At the r²SCAN level, W at the coincidence interface of Cu(111) with N-terminated TiN(111) (one solute atom per 0.66 nm², matched at 4:3 surface cells, rotated by 30°, TiN strained by -2.4% and -2.4%) (remark: not checked against measurements; an idealized interface, with no sites tried inside the TiN; the two sides sheared, so it depends on the coverage) shows a ΔE_seg^s, bulk Cu substitutional site → TiN fracture surface (negative if segregation is favored) of -2.72 eV.
At the r2SCAN+rVV10 level, monolayer SnSiSSe in the SnS structure (Si, Se above, Sn, S below) (relaxed from a polar initial structure) (remark: not checked against measurements; another form is lower than the polar one) shows a valence band maximum relative to the vacuum above, at 0.82 of the way from Γ to X of -5.378 eV and a conduction band minimum relative to the vacuum above (at 0.12 of the way from Y to S) of -4.275 eV.
At the GGA-PBEsol level, wurtzite Zn0.67Mg0.33O doped with Sc (12.5% of cation sites), charge-compensated by cation vacancies (6.25% of cation sites) (zero stress, one Zn23Mg16Sc6O48 special quasirandom structure (SQS), single-domain) (remark: the same calculation in r2SCAN+rVV10 missed its lab check; functionals disagree widely) shows an effective piezoelectric coefficient d33,f of a clamped film along c of 24.56 pm/V.
At the r²SCAN level, Zn atom migration along the coincidence-matched Rh(111)/TiN(111) heterointerface with Ti-terminated TiN (16:13 coincidence cell, rotation angle 13.9°, TiN strained by -0.4% and -0.4%) (remark: this method missed its lab check; an idealized interface; metastable, as the host can rebuild around the defect) shows an Em(Zn_Rh–V_Rh) along [-101] of 1.79 eV and an Em(Zn_Rh–V_Rh) along [1-21] of 1.79 eV.
At the harmonic transition-state theory on RPBE//rev-vdW-DF2 level, the reaction Ru(chd)(CO)3* → Ru(chd)(CO)2* + CO* on Ru(10-15) precovered with 1.2 chd per nm² (1.69 nm² cell, chd: 1,3-cyclohexadiene) (remark: may be too fast, as any rise to the separated fragments isn't counted) shows a decadic logarithm of the reactive sticking coefficient at 300 °C in the absence of blocking by the layer of -3.5.
According to ωB97M-V/C-PCM//B3LYP-D4, the aqueous cleavage of the Si-Ge bond of Si(OH)2-Ge on an edge of a ten-atom cage cut from silicon and capped with H, as on a (100) face, with Si elsewhere (a cluster model of SiGe) by HF2⁻ (3 additional explicit water molecules, 1 M etchant, associative mechanism) (remark: this method missed its lab check; ωB97M-V's barriers for Ge and SiGe are far above those from measured etch rates) has a Gibbs free energy barrier at 25 °C (largest rise from the reactants or any preceding minimum) of 41.0 kJ mol⁻¹ and a log10 k (Eyring, per bond, k in s⁻¹, 25 °C, 1 M etchant) of 5.6.
At the LAK on r2SCAN geometries level, an O atom (bonded to 4 Zn; 3.28 Å from the defect) at interstitial H (charge -1; as a hydroxyl; nearest metals Zn at 2.5 Å, Zn at 2.5 Å, Zn at 2.6 Å, Zn at 2.6 Å and Zn at 2.9 Å) in amorphous Ga-Zn oxide (Ga:Zn = 1:5) (remark: such values missed their lab check; a learned potential made the glass; it may ionize in a larger cell; metals trap two of the electrons, and in HSE06 such forms are almost never as stable as charge +1; includes a lasting rearrangement of the glass) shows a ¹⁷O QCC (C_Q) of 1.56 MHz.
According to GGA-PBEsol, adsorbed Bi cluster of size n = 3 on Ag(111) (lowest-energy structure found, unreacted with the surface) (remark: the same calculation in r2SCAN+rVV10 missed its lab check) has an energy per atom to break the cluster up completely into isolated adatoms on the surface of 0.44 eV, an energy to remove one atom from the cluster as an isolated adatom of 0.89 eV and an Eb/n relative to isolated gas-phase atoms (positive = bound) of 3.24 eV.
At the r²SCAN level, an O atom (bonded to 3 In; 2.83 Å from the defect) at an O vacancy holding one H (charge +1; as H on metal; the missing O was bonded to 4 In; nearest metals In at 2.1 Å, In at 2.1 Å, In at 2.4 Å, In at 2.5 Å and In at 3.5 Å) in glassy In2O3 (remark: not checked against measurements; a learned potential made the glass; without the cell's charged background, about 0.2 eV higher per unit of positive charge; with the core hole its sign may differ) shows an O 1s binding energy shift in the initial-state approximation, relative to the O mean in the pristine film of -0.21 eV and a ΔEB(O 1s, initial state) with respect to the same site in the defect-free cell of 0.21 eV.
At the r2SCAN molecular dynamics level, one impact of a neutral 25 eV He atom on bare W(100) (incident along the normal, on a line that passes 0.93 Å from W at the top and 1.44 Å from W 1.5 Å below the top, slab at 0 K, depths below the host's highest atom, negative above it) (remark: one trajectory, not a mean) shows a potential energy change at 12.5 fs of 4.62 eV, a potential energy change at 14.6 fs of 6.72 eV, a potential energy change at 22 fs of 21.92 eV, a potential energy change at 55.8 fs of 10.32 eV, a potential energy change at 112.9 fs of 13.99 eV and a potential energy change at 186.1 fs of 16.25 eV.
At the r2SCAN+rVV10 level, initially unpassivated tantalum (110) surface with oxygen adsorbed to an areal density of 4.3 atoms/nm² (in-plane supercell area: 0.92 nm2) (remark: from a provisional projection) shows an ICOHP_avg,before of retained Ta–Ta back bonds for surface Ta that ends up bonded to 1 added O of -2.38 eV and an average back-bond ICOHP to Ta after surface modification (unbroken bonds, surface Ta with 1 added O) of -2.23 eV.
At the HSE06 level, C on Ga's site with added H near the interface of Al2O3 on cation-terminated In0.5Ga0.5As(001) (2.9 Å into In0.5Ga0.5As from interface 1 (cation-terminated top (001) face of In0.5Ga0.5As, in contact with Al2O3)) (remark: one site in one model; one charge is only metastable; includes a wider rearrangement of the stack; this method missed its lab check) shows an Et − Ev (-1/-2), In0.5Ga0.5As of 0.68 eV.
According to PBEsol on rescaled r2SCAN geometries, an interstitial phosphorus atom (P_i) in AuAl2 in Fm-3m (most stable site, P replaces Au and kicks it off its lattice site, P bonded to 8 Al, displaced Au off-lattice, P from PH3 releasing H2) (remark: not checked against measurements; the lowest interstitial has a host atom off its site, which may take a high barrier to reach; in the undisturbed crystal it would dissolve less, bind to vacancies more strongly and perhaps move faster) has a heat of solution without zero-point correction of 1.50 eV and a ZPE-corrected solution energy (ZPE from r2SCAN) of 1.30 eV.
According to ωB97M-V/SMD//B3LYP-D4, transition state 2 along the aqueous HF2⁻ pathway cleaving Si-O in Si(CH3)(OH)2-OSiH3, a cluster representing a low-k organosilicate (6 further explicit waters, etchant at 1 mol/L, associative path; at this point: Si-O breaks and H transfer) has a Wiberg bond index of the Si–O bond to the leaving group of 0.32, an IAO net charge q(Si) of the central atom of 1.82 e and an IAO-derived partial atomic charge on the O being displaced of -0.94 e.
At the GGA-PBEsol level, Mg_Al at the Σ3 (111)[1-10] STGB in CsCl-type RhAl (one impurity atom per 0.61 nm²) (remark: not checked against measurements; the fracture surfaces are metastable) shows a Δ(2γ_int) per solute atom in the Rice-Wang model, solute at its most stable site on either fracture surface (negative = embrittling) of -0.53 eV.
According to ωB97M-V//r2SCAN+rVV10, H2O2 adsorbed on OH/H2O-terminated GaN(0001), 3 OH and 1 H2O per 4 top Ga atoms (molecularly adsorbed at 0.95 per nm²) (remark: not checked against measurements; the slab has an unscreened polarization field; the surface is metastable, as it has a lower form; at best metastable, as a reacted form is lower in r2SCAN+rVV10) has a binding energy to the surface (negative if bound) of -0.71 eV.
According to r²SCAN, one impact of a neutral 50 eV Ar atom on reconstructed clean β-Si3N4(0001) (55° from the surface normal, b = 0.82 Å from N (0.5 Å below top) and b = 1.53 Å from Si (1.9 Å below top), T_slab = 0 K, at the peak-force instant of the projectile) (remark: not checked against measurements; one trajectory, not a mean) has a potential energy with respect to the substrate at rest and the projectile at infinite separation of 26.63 eV.
According to ωB97M-V/SMD//B3LYP-D4, the Ge-O bond-breaking step in the wet etch of GeF3-OSi(OH)3 (cluster model of Ge silicate) by aqueous H2O2 (O-O bond retained) (3 additional explicit water molecules, 1 M etchant, associative mechanism) (remark: this method missed its lab check) has a ΔE_elec of TS4 (Ge–O cleavage) vs. separated reactants of -68.6 kJ mol⁻¹ and an electronic energy of the product complex relative to the isolated reactants of -75.2 kJ mol⁻¹.
At the G0W0@ωB97X-D3(BJ)//ωB97X-D3(BJ) level, gaseous ZnEt(NEtMe) (name: ethyl(ethylmethylamido)zinc) (remark: not checked against measurements) shows an ionization energy of occupied level 20, counted from the highest, degenerate levels grouped of 23.8 eV and an ionization energy of occupied level 21, counted from the highest, degenerate levels grouped of 26.9 eV.
At the GGA-PBEsol level, Si_Ti at the coincidence-site interface between C54 TiSi2(001) and TiN(111) terminated by N (area per antisite 1.38 nm², commensurate at 7:19 surface cells, twist angle of 4.2°, in-plane strains of -3.1% and -3.6% in TiN, lattice axes labelled a < b < c) (remark: the same calculation in r2SCAN missed its lab check; an idealized interface, with no sites tried inside the TiN; may depend strongly on the coverage; the fracture surfaces are metastable; the conductor would break within itself first) shows a ΔW_sep per antisite (Rice–Wang), antisite on the TiN fracture surface, negative if embrittling of -3.96 eV.
According to r2SCAN+rVV10 + harmonic transition-state theory on rescaled r2SCAN geometries and vibrations, O_i migration in V2AlC in P63/mmc (parallel to the (001) plane, where diffusion is fastest, p(O2) = 1 bar, dilute limit, compound formation neglected) (remark: not checked against measurements; one saddle of the network is mostly a move of host atoms, with an assumed prefactor; beyond the dilute limit, so only a formal value) has a log₁₀[Φ/(atoms m⁻¹ s⁻¹)] at 100 °C of 34.6, a log₁₀[Φ/(atoms m⁻¹ s⁻¹)] at 400 °C of 27.0 and a log₁₀[Φ/(atoms m⁻¹ s⁻¹)] at 800 °C of 23.5.
At the r²SCAN level, W diffusion along the Σ17 (530)[001] symmetric tilt grain boundary in bcc Mo (remark: this method missed its lab check) shows an Em(W_Mo–V_Mo) along [001] of 1.67 eV, an Em(W_Mo–V_Mo) along [3-50] of 1.67 eV and an Em^[001] (W interstitial/interstitialcy) of 1.17 eV.
According to PBEsol with a finer k-mesh on r2SCAN+rVV10 geometries, a short-circuited Pt(111)/wurtzite AlN(0001)/Pt(111) capacitor (8 cation planes thick, fcc Pt strained to fit the film, abrupt single-domain model, with 1/3 N removed for each outermost cation at its top interface) (remark: not checked against measurements; an electrode reconstructed) has an up-polarity energy with respect to down polarity of 0.73 J m⁻².
According to r2SCAN on r2SCAN+rVV10 geometries, a free-standing (001) slab of monoclinic (P21/c) Hf0.5Zr0.5O2 with 6 cation layers (Hf/Zr planar ordering, 2×1 surface supercell, bare, 2 Dy_Hf and 1 V_O per 53 Å² cell, dopants in the outermost cation layer at the face that was at the lower vacuum level before doping) (remark: not checked against measurements) has an E_sol per Dy (bixbyite Dy2O3 → monoclinic HfO2) of -0.127 eV per Dy and a ΔE_vac(doped) − ΔE_vac(undoped), both taken as the originally higher-E_vac face minus the originally lower one of 0.66 eV.